Simulation summary

At the derived from displacements and Berry phases for the dielectric response (r2SCAN+rVV10) level, Ca4MnS5 (I-4) shows an average polar-mode frequency ⟨ω⟩ of 271 cm⁻¹.

According to derived from displacements and Berry phases for the dielectric response (r2SCAN+U), BaSrNiWO6 (F-43m, cubic) has an average polar-mode frequency ⟨ω⟩ of 145 cm⁻¹.

At the derived from displacements and Berry phases for the dielectric response (r2SCAN+U) level, Fe9O10 (P-1, triclinic) shows an average polar-mode frequency ⟨ω⟩ of 295 cm⁻¹.

According to derived from displacements and Berry phases for the dielectric response (r2SCAN+U), LiNbO3-type FeScO3 has an average polar-mode frequency ⟨ω⟩ of 319 cm⁻¹.

At the derived from displacements and Berry phases for the dielectric response (r2SCAN) level, Gd3Y13O24 (P1, triclinic) shows an average polar-mode frequency ⟨ω⟩ of 308 cm⁻¹.

According to derived from displacements and Berry phases for the dielectric response (r2SCAN+U), Y2Cr2O7 (I4_1/a, tetragonal) has an average polar-mode frequency ⟨ω⟩ of 85 cm⁻¹.

At the derived from displacements and Berry phases for the dielectric response (r2SCAN+U) level, Mn2V3O8 (C2/m, monoclinic) shows an average polar-mode frequency ⟨ω⟩ of 217 cm⁻¹.

At the derived from displacements and Berry phases for the dielectric response (r2SCAN) level, Gd3YO6 (R-3, rhombohedral) shows an average polar-mode frequency ⟨ω⟩ of 293 cm⁻¹.

According to derived from displacements and Berry phases for the dielectric response (r2SCAN), gadolinium orthosilicate (Gd2SiO5) (P2_1/c, monoclinic) has an average polar-mode frequency ⟨ω⟩ of 176 cm⁻¹.